According to HSE06 on r2SCAN geometries, a Ga atom (bonded to 4 O; 2.77 Å from the defect) at interstitial H (charge +1; as a hydroxyl; nearest metals Ga at 2.5 Å, Ga at 2.7 Å, In at 2.7 Å, In at 2.7 Å and Ga at 2.8 Å) in amorphous indium-gallium oxide (1:1 In:Ga) (remark: such values missed their lab check; a learned potential made the glass) has a ⁷¹Ga quadrupolar coupling constant C_Q of -11.6 MHz.
At the r2SCAN with semicore states level, a Ga atom (bonded to 4 O at 1.80 to 1.89 Å) (the higher in coupling of 2 such) in amorphous gallium-zinc oxide (2:1 Ga:Zn) (no defects, quench #2) (remark: such values missed their lab check; a learned potential made the glass; the sign means little, as η is near 1) shows a ⁷¹Ga quadrupolar coupling constant C_Q of -11.9 MHz.
According to LAK on r2SCAN geometries, a Ga atom (bonded to 5 O at 1.84 to 2.13 Å) in amorphous In-Ga oxide (In:Ga = 1:2) (defect-free, quenched sample 1) (remark: such values missed their lab check; a learned potential made the glass) has a ⁷¹Ga quadrupolar coupling constant C_Q of -16.5 MHz.
At the r2SCAN with semicore states level, a Ga atom (bonded to 4 O at 1.81 to 1.90 Å) in amorphous InGaZnO₄ generated with a cooling rate of 3 K/ps (no defects, quench #3) (remark: such values missed their lab check; a learned potential made the glass) shows a ⁷¹Ga quadrupolar coupling constant C_Q of 17.8 MHz.
At the LAK on r2SCAN geometries level, a Ga atom (bonded to 5 O; to 4 O without the defect; 2.37 Å from the defect) at interstitial H (charge +1; as a hydroxyl; nearest metals Ga at 2.4 Å, In at 2.6 Å, In at 2.7 Å, In at 3.0 Å and Ga at 3.3 Å) in amorphous indium gallium zinc oxide with an atomic ratio of In:Ga:Zn = 2:2:1 (remark: such values missed their lab check; a learned potential made the glass; includes a lasting rearrangement of the glass) shows a ⁷¹Ga quadrupolar coupling constant C_Q of -15.8 MHz.
According to HSE06 on r2SCAN geometries, a Ga atom (bonded to 5 O at 1.86 to 2.08 Å) in amorphous indium gallium zinc oxide with an atomic ratio of In:Ga:Zn = 1:3:2 (no defects, quench #5) (remark: such values missed their lab check; a learned potential made the glass) has a ⁷¹Ga quadrupolar coupling constant C_Q of 12.3 MHz.
According to LAK on r2SCAN geometries, a Ga atom (bonded to 4 O; 3.84 Å from the defect) at an O vacancy holding one H (charge +1; as H on metal; the missing O was bonded to 3 In and 1 Zn; nearest metals In at 2.0 Å, In at 2.2 Å, Zn at 2.3 Å, In at 2.4 Å and Zn at 3.2 Å) in amorphous indium gallium zinc oxide with an atomic ratio of In:Ga:Zn = 4:1:1 (remark: such values missed their lab check; a learned potential made the glass) has a ⁷¹Ga quadrupolar coupling constant C_Q of -24.0 MHz.
According to DFT-r2SCAN, a Ga atom (bonded to 5 O; 3.39 Å from the defect) at an O vacancy (charge 0; the missing O was bonded to 1 Ga and 3 Zn; nearest metals Zn at 1.5 Å, Ga at 1.6 Å, Zn at 2.2 Å, Zn at 2.6 Å and Zn at 2.8 Å) in amorphous indium gallium zinc oxide with an atomic ratio of In:Ga:Zn = 1:1:4 (remark: such values missed their lab check; a learned potential made the glass; includes a lasting rearrangement of the glass) has a ⁷¹Ga quadrupolar coupling constant C_Q of -19.5 MHz and an electric field gradient asymmetry parameter of 0.74.
According to DFT-r2SCAN, a Ga atom (bonded to 5 O at 1.87 to 2.08 Å) in amorphous indium gallium zinc oxide with an atomic ratio of In:Ga:Zn = 2:1:3 (no defects, quench #1) (remark: such values missed their lab check; a learned potential made the glass) has a ⁷¹Ga quadrupolar coupling constant C_Q of -10.7 MHz and an electric field gradient asymmetry parameter of 0.57.
At the LAK on r2SCAN geometries level, a Ga atom (bonded to 5 O; to 4 O without the defect; 3.48 Å from the defect) at interstitial H (charge -1; as H on metal; nearest metals Ga at 1.6 Å, Ga at 2.2 Å, Ga at 3.2 Å, Ga at 3.3 Å and In at 3.4 Å) in amorphous indium gallium zinc oxide with an atomic ratio of In:Ga:Zn = 1:4:1 (remark: such values missed their lab check; a learned potential made the glass; usually not the lowest form at this charge; includes a lasting rearrangement of the glass) shows a ⁷¹Ga quadrupolar coupling constant C_Q of -28.7 MHz.
According to r2SCAN with semicore states, a Ga atom (bonded to 4 O at 1.81 to 1.88 Å) in amorphous gallium-zinc oxide (1:1 Ga:Zn) (no defects, quench #2) (remark: such values missed their lab check; a learned potential made the glass) has a ⁷¹Ga quadrupolar coupling constant C_Q of 15.4 MHz.
At the LAK on r2SCAN geometries level, a Ga atom (with a share of the trapped electrons; neighbours O at 1.83, 1.89 and 1.91 Å; nearest metal In at 2.92 Å; 1.68 Å from the defect) at an O vacancy (charge 0; the missing O was bonded to 1 In and 2 Ga; nearest metals In at 1.6 Å, Ga at 1.7 Å, Ga at 2.9 Å, In at 3.1 Å and Zn at 3.4 Å) in amorphous indium gallium zinc oxide with an atomic ratio of In:Ga:Zn = 1:2:1 (remark: such values missed their lab check; a learned potential made the glass; includes a lasting rearrangement of the glass) shows a ⁷¹Ga quadrupolar coupling constant C_Q of 20.4 MHz and an electric field gradient asymmetry parameter of 0.62.
At the DFT-r2SCAN level, a Ga atom (bonded to 4 O at 1.83 to 1.89 Å) (the higher in coupling of 2 such) in amorphous indium gallium zinc oxide with an atomic ratio of In:Ga:Zn = 3:1:1 (no defects, quench #1) (remark: such values missed their lab check; a learned potential made the glass) shows a ⁷¹Ga quadrupolar coupling constant C_Q of 22.2 MHz and an electric field gradient asymmetry parameter of 0.43.
At the r2SCAN with semicore states level, a Ga atom (bonded to 4 O at 1.83 to 1.87 Å) in amorphous indium-gallium oxide (3:1 In:Ga) (no defects, quench #1) (remark: such values missed their lab check; a learned potential made the glass) shows a ⁷¹Ga quadrupolar coupling constant C_Q of 25.1 MHz.
According to HSE06 on r2SCAN geometries, a Ga atom (bonded to 4 O at 1.78 to 1.87 Å) in glassy Ga₂O₃ (no defects, quench #4) (remark: such values missed their lab check; a learned potential made the glass) has a ⁷¹Ga quadrupolar coupling constant C_Q of -20.1 MHz.
According to LAK on r2SCAN geometries, a Ga atom (bonded to 4 O; 3.75 Å from the defect) at interstitial H (charge -1; as a hydroxyl; nearest metals Zn at 2.4 Å, Zn at 2.5 Å, Zn at 2.6 Å, In at 2.8 Å and Zn at 3.1 Å) in amorphous indium gallium zinc oxide with an atomic ratio of In:Ga:Zn = 1:1:2 (remark: such values missed their lab check; a learned potential made the glass; it may ionize in a larger cell; metals trap two of the electrons, and in HSE06 such forms are almost never as stable as charge +1) has a ⁷¹Ga quadrupolar coupling constant C_Q of -17.5 MHz.